formula & symmetry & case & method & remark & result \\
\hline
SrNbO3 & Pnma & r2SCAN structure, axes a < c < b & PBEsol + Boltzmann transport with a constant relaxation time & the same calculation in r2SCAN missed its lab check on Hall coefficients for a constant mean free path & ordinary R$_{H}$ at 295 K (H ∥ a, low-field limit, negative if electron-like) -3.02 ×10⁻¹⁰ m³/C; ordinary low-field Hall coefficient R$_{H}$ for B ∥ b at 295 K (negative for electrons) -2.92 ×10⁻¹⁰ m³/C; low-field ordinary Hall coefficient R$_{H}$ at 295 K for B ∥ c -2.98 ×10⁻¹⁰ m³/C; direction-averaged ordinary low-field Hall coefficient R$_{H}$ at 295 K (negative for electrons) -2.97 ×10⁻¹⁰ m³/C \\
aqueous conversion of [Zn(C2H8N2)(H2O)4]²⁺ (octahedral, singlet, ligand bound by 2 amine N) to [Zn(C2H8N2)(H2O)2]²⁺ (tetrahedral, singlet, ligand bound by 2 amine N) & - & balanced by liquid water; ligand, in any protonation state: ethylenediamine & ωB97M-V/SMD//B3LYP-D4 with no outer waters & not checked against measurements & standard free energy change ΔG° at 25 °C 14.3 kJ/mol \\
the gas-phase dissociative ionization e⁻ + i-C3F7I → CF3CFICF2⁺ + F + 2 e⁻ & - & parent molecule: heptafluoro-2-iodopropane & ωB97M-V//ωB97X-D3(BJ) & - & thermochemical threshold at 0 K 13.50 eV \\
AlN & No. 186 & ordered substitutional alloy with B occupying 1/8 of the Al sites, WZ structure, P3m1 Al$_{7}$BN$_{8}$ cell, charge state q = 0 & RPBE & - & lattice constant a$_{avg}$ expressed for the parent unit cell 3.086 Å; mean cell parameter c, normalised to the host cell 4.928 Å \\
amorphous ternary oxide containing indium and gallium in a mole ratio of 1 to 2 & - & O atom (neighbours Ga at 1.81 Å (which has 4 O), In at 1.98 Å (4 O); 2.3 Å from the defect) at an O vacancy (charge +1; the missing O was bonded to 2 In and 1 Ga; nearest metals Ga at 1.9 Å, In at 2.1 Å, In at 2.7 Å, Ga at 3.5 Å and Ga at 3.5 Å) & LAK on r2SCAN geometries & not checked against measurements; a learned potential made the glass; this form is never the stable one in HSE06 & isotropic hyperfine interaction constant of the ¹⁷O nucleus -30.3 MHz; ¹⁷O hyperfine tensor eigenvalue closest to zero -21.8 MHz; ¹⁷O HFC tensor principal value of intermediate magnitude -22.7 MHz; largest-magnitude principal value of the ¹⁷O hyperfine tensor -46.3 MHz \\
one Zr atom on defect-free freestanding single-layer 1T-PtS$_{2}$ & - & - & rev-vdW-DF2 on r2SCAN+rVV10 geometries & the same calculation in r2SCAN+rVV10 missed its lab check & binding energy at the most stable site, relative to the free atom (positive = bound) 7.93 eV; energy at the top of the pass-through barrier, relative to the atom far from the sheet -5.12 eV \\
TiSi$_{2}$ & No. 70 & freestanding 0.64-nm-thick (001)-oriented thin film, slab of 3 atomic planes plus an ordered array of 5.1 oxygen adatoms per nm² on the upper face, indexed with a shortest and c longest & RPBE on rescaled r2SCAN geometries & this method missed its lab check on elements' work functions & WF (avg. of top and bottom faces) 4.21 eV \\
reaction ring-C6* → chain-C6* on Si-terminated tetragonal WSi2(112) & - & chain-C6: a chain of bare carbon atoms, ring-C6: a ring of bare carbon atoms & RPBE//rev-vdW-DF2 & the surface itself rearranges; a pose that displaces a surface atom is lower & activation energy from the adsorbed reactant 1.15 eV \\
the reaction NiCl2(g) + SiH3Cl(g) → NiSi(s) + Cl2(g) + H2(g) + HCl(g) & - & - & ωB97M(2) with measured sublimation enthalpies and rev-vdW-DF2's formation energy of the solid & the same calculation in ωB97M-V missed its lab check & 298 K reaction enthalpy 0.50 eV \\
dried a-SiO$_{2}$ with strained, exposed Si sites and 1.4 free OH/nm² & - & full inhibitor layer of aniline (bound by aniline → C6H6N* + H*, opening a bond of the surface), surface cell area 1.45 nm², 1.4 molecules nm⁻² & r2SCAN+rVV10 & one more molecule would fit; one patch of a glass that a learned potential made; sensitive to the site; the slab has a lower form & van der Waals footprint of the molecules as a fraction of the surface area 0.47; maximum opening diameter 5.3 Å; ⟨z$_{top}$⟩ of the adsorbed molecules relative to the surface 2.9 Å \\
MIM structure with a monoclinic HfO$_{2}$(010) dielectric, TiN(001) electrodes and 7.5 × 10¹⁴ cm⁻² of excess O & - & O atom (bonded to 2 Ti at 1.73 to 2.19 Å and 1 Hf at 2.10 Å; 3.0 Å from the defect's centre; 2.1 Å into the monoclinic HfO2(010) from the electrode's outer plane) at Al on Hf's site (3.4 Å into the monoclinic HfO2(010) from the electrode's outer plane) in a stack & LAK ΔSCF on r2SCAN geometries & atoms' shifts narrowly missed their lab check; one small model of the interface; the shift's zero is unsure by a few tenths of an eV & ΔE$_{B}$(O 1s) with respect to the mean E$_{B}$ 3 to 5.5 Å from the metal in monoclinic HfO$_{2}$(010) without the defect -0.89 eV \\
oxygen vacancy occupied by one hydrogen atom in low-density amorphous InGaZnO$_{4}$ (ρ = 5.53 g/cm³) & - & total charge 0, r(Ga–H) = 1.55 Å, r(H···O) = 2.73 Å to the nearest O & DFT (r2SCAN) & a learned potential made the glass & Bader charge of H -0.38 e \\
H-covered Si(001)-2×1 & - & reaction H* + H* → H2(g) (recombinative desorption; both atoms leave one Si atom) with both atoms from the first of two neighbouring top atoms that aren't dimerised (SiH-H and SiH-H), 2.36 nm² cell & transition-state theory on ωB97M-V//r2SCAN+rVV10 with a CCSD(T) cluster correction & r2SCAN+rVV10 missed its lab check on barriers & log10 of k in 1/s for the activated step at a temperature of 400 °C -1.8; log10 of k in 1/s for the activated step at a temperature of 600 °C 1.8; log10 of k in 1/s for the activated step at a temperature of 800 °C 4.0; log10 of k in 1/s for the activated step at a temperature of 1000 °C 5.5 \\
WC & P-6m2 & Ni on C's site & RPBE on r2SCAN geometries & not checked against measurements & E$_{sol}$(Ni), μ_Ni = E$_{bulk}$(Ni), μ$_{C}$ = E(diamond) 5.42 eV \\
CH adsorbed on N/Ti-terminated TiN(100) & - & - & rev-vdW-DF2 & this method missed its lab check & E$_{form}$ using CH$_{4}$ gas and H$_{2}$ gas as references 2.41 eV \\
w-Al$_{0.667}$Y$_{0.333}$N with a 180° domain wall on (11$\bar{2}$0) & - & armchair inversion domain wall, one random 240-site supercell & LDA on r2SCAN+rVV10 geometries & not checked against measurements & domain wall energy density 203 mJ/m²; average Peierls-type barrier for one-step motion of a flat domain wall 163 mJ/m² \\